Calculated properties

Crystal  Symmetry  Theory  Average volume per atom [Å³ per atom]
DyWO4  P2/c  HSE06+D3  11.8